We ran HSE06 on an N-vacancy defect near the interface of pseudomorphically strained Al0.25Ga0.75N on GaN(0001) (in the GaN, 1.6 Å away from interface 1 with Al0.25Ga0.75N, gallium face (0001)) (remark: one site in one model; this method missed its lab check) and found that its transition level above valence band of GaN (+3/+1) is 0.45 eV, its transition level above valence band of GaN (+1/0) is 3.08 eV and its transition level above valence band of GaN (0/-1) is 3.15 eV. We ran r2SCAN on Ga-site Ge at an a-type TED in hexagonal GaN (gallium nitride) (No. 186) (Burgers vector 1/3⟨11-20⟩, line along [0001], glide plane (1-100), core structure: 5/7 ring, one defect per 10.4 Å of line) and found that its distance from Ge to its nearest atom (in the bulk, charge +1) is 1.88 Å and its Löwdin charge of Ge (in the bulk, charge +1) is 1.26 e. When interstitial Ta in alpha-AlF3 (R-3c) is calculated with r2SCAN, the Bader charge of the Ta atom (defect charge +5) is 3.34 e, the Bader charge of the Ta atom (defect charge +4) is 2.84 e, the Bader charge of the Ta atom (defect charge +2) is 1.65 e, the Bader charge of the Ta atom (defect charge +1) is 1.08 e, the Bader charge of the Ta atom (defect charge 0) is 0.51 e and the Bader charge of the Ta atom (defect charge -1) is -0.06 e. We ran r2SCAN+rVV10 on one Rh adatom at the triangular-microfaceted B step of the Ru(0001) surface (remark: this method missed its lab check on metal adatoms; the slab's magnetism may be an artefact) and found that its adsorption energy at the step's foot, from the free atom (negative if bound) is -5.578 eV. We ran optB88-vdW//rev-vdW-DF2 on the reaction 3 IrCl(CO)3(g) + 13 SiH2I2(g) → Ir3Si5(s) + 13/2 SiI4(g) + 3/2 SiCl2(g) + 9 CO(g) + 13 H2(g) (remark: this method missed its lab check, putting depositions too far uphill) and found that its electronic reaction energy is 0.33 eV, its reaction free energy with each gas at 1 bar (200 °C) is -7.45 eV, its reaction free energy with each gas at 1 bar (300 °C) is -8.88 eV and its reaction free energy with each gas at 1 bar (400 °C) is -10.32 eV. We ran rev-vdW-DF2 on the elementary step cyclo[CH2CH2CH2CHCH]_ads → cyclo[CH2CH2CHCHCH]_ads + H_ads at the Si-terminated NbSi2(10-12) surface (remark: the barrier may be too low, as DFT didn't follow the whole path) and found that its C-H distance in the transition state (breaking bond) is 1.70 Å, its magnitude of the transition state's imaginary frequency (rigid slab) is 652 cm-1, its net Bader charge on the adsorbate in the transition state is -0.94 e and its zero-point correction to the forward barrier is -0.16 eV. When cyclo[CCH2CH2CHCHCH2CH2CH] adsorbed on Ir(111) precovered with 3.9 C per nm² (1.03 nm² cell) is calculated with RPBE//rev-vdW-DF2 (remark: the same calculation in rev-vdW-DF2 missed its lab check on clean surfaces; the layer rearranges into a higher form than its reference, and a lower one may exist; the search may have missed a lower arrangement of the layer), the formation energy (against CH4(g) and H2(g)) is 10.16 eV and the change in adsorption energy from the clean surface (positive if weaker) is 0.80 eV. We ran HSE06 on osmium substituting for gallium in monoclinic InGaZnO4 (IGZO) (No. 10) (Ga and Zn ordered in rows, charge +2, spin 1/2, about Cs symmetry, nucleus: In with 6 O at 2.15 to 2.28 Å, 3.72 Å from the atom with the most spin) (remark: the isotropic part lacks core polarization) and found that its isotropic ¹¹⁵In hyperfine coupling a is -5.80 MHz and its axial ¹¹⁵In hyperfine coupling b (A∥ = a + 2b) is -0.11 MHz. We ran r2SCAN+rVV10 on a cluster of 3 W atoms on a WS2 monolayer (lowest-energy structure found, unreacted with the surface) (remark: this method missed its lab check; rests on an intact structure that is metastable against reacting with the surface; the flat form isn't level) and found that its binding energy per atom against isolated adatoms (positive if bound) is 2.25 eV, its energy to detach one atom as an isolated adatom is 3.89 eV, its energy per atom relative to the bulk metal is 4.68 eV and its binding energy per atom against free atoms (positive if bound) is 3.67 eV. We ran HSE06 on S on Si's site next to a vacancy of Si in diamond cubic Si (Fd-3m) (net spin 1 μB at charge +1 and 0 μB at charge 0) (remark: the spin is unsure; such energies were too low in their lab check) and found that its vertical emission energy if radiative (electron capture at charge +1) is 0.29 eV, its vertical photoionization energy (electron release from charge 0) is 0.86 eV, its vertical emission energy if radiative (hole capture at charge 0) is 0.28 eV and its vertical photoionization energy (hole release from charge +1) is 0.85 eV. When aqueous [Ni(S2O3)(H2O)5] (octahedral, triplet, ligand bound by 1 S; ligand, in any protonation state: thiosulfate) is calculated with B3LYP-D4/C-PCM with no outer waters, the O-H bond length of the most positive H is 0.971 Å, the zero-point energy is 366.4 kJ/mol and the coordination number of Ni is 6. When an interstitial chromium atom in trigonal tellurium (No. 152) is calculated with r2SCAN+rVV10 with HSE06 band edges (remark: an unsure finite-size correction; a lower state may be missing; a charge may not be stable; such peaks were too low in GaN; this method missed its lab check on levels), the emission peak if radiative (electron capture at charge +2) is 0.29 eV. We ran r2SCAN+rVV10 on the etch step PF3(g) → F (on 1 Zr) + PF2 (on 1 O and 2 Zr) (PF3 breaking its P-F bond) on bare (-111)-oriented monoclinic ZrO2 surface (A_cell = 1.33 nm²) and found that its highest occupied level of the slab (before the step, relative to vacuum) is -6.88 eV, its lowest unoccupied level of the slab (before the step, relative to vacuum) is -2.72 eV and its change in the cell's outward dipole (with the products adsorbed, from the surface before the step) is -0.15 e Å. We ran r2SCAN on wurtzite GaN alloyed with La at 4.17% of the cation sites (fully relaxed, single Ga46La2N48 SQS) (remark: not checked against measurements) and found that its longitudinal sound speed along c at open circuit is 7.76 km/s. When an O atom (bonded to 2 In and 1 Ga; 2.97 Å from the defect) at an O vacancy holding one H (charge -1; as H on metal; the missing O was bonded to 1 In, 1 Ga and 2 Zn; nearest metals Zn at 1.9 Å, Zn at 1.9 Å, In at 2.5 Å, Ga at 2.9 Å and In at 3.4 Å) in amorphous In-Ga-Zn oxide (In:Ga:Zn = 1:1:2) is calculated with r2SCAN (remark: such values missed their lab check; a learned potential made the glass; it may ionize in a larger cell; metals trap two of the electrons, and in HSE06 such forms are almost never as stable as charge +1; includes a lasting rearrangement of the glass), the quadrupole coupling C_Q of ¹⁷O is 5.02 MHz and the field-gradient asymmetry η is 0.85. We ran PBEsol on r2SCAN geometries on In_Nb at the unstable stacking fault along the 1/2[1-11] slip path on (110) in cubic Nb (niobium) (No. 229) (remark: not checked against measurements) and found that its segregation energy (on the site nearest the fault plane, negative if bound) is 0.051 eV.